Task: estimate the DFT-PBEsol result for a (11-20)-oriented surface of hexagonal CoWP2 in P6_3/mmc, hexagonal (8.2-Å-thick slab).
Answer: workfunction 4.9 eV

Task: estimate the DFT-HSE06 result for a neutral vanadium vacancy (Vac_V) (site 1 of 2) in orthorhombic HfV6Ga6 in Immm, orthorhombic (supercell of 26 atoms).
Answer: density of states N(E) averaged over approximately E_F ± 0.4 eV 0.578 states/eV per atom

Q: What does DFT-r2SCAN give for monoclinic Ru2IrRhCo5Pt in Cm, monoclinic (remark: doubtful: it includes the strain energy of another functional's geometry)?
A: The heat of formation is 0.1 eV/atom.

Task: estimate the DFT-PBEsol result for a film, in (110) orientation, of WIr (roughly 8 Å in thickness, a {100} face of the cubic parent, outermost iridium substituted with platinum).
Answer: workfunction 4.8 eV

Task: estimate the DFT-r2SCAN result for tetragonal Nb2IrPd in P4/mmm, tetragonal.
Answer: mean atomic volume 16 A^3/atom

Q: What does HSEsol give for a (110)-oriented surface of tetragonal Ti4CoZn3 in P4/mmm, tetragonal (4.3-Å-thick slab)?
A: The computed bandgap is 0.0 eV.

Q: What does DFT-PBEsol give for a (0001)-oriented surface of rhombohedral InAu3Sn3 in R-3, rhombohedral (11.9-Å-thick slab)?
A: The computed bandgap is 0.0 eV.

Task: estimate the DFT (LDA) result for substitutional hafnium on the titanium site (Hf_Ti) in cubic ZrTi2H4 in Fd-3m, cubic (sublattice concentration 1/16) (remark: doubtful: it includes the strain energy of another functional's geometry).
Answer: ΔE_sub 0.4 eV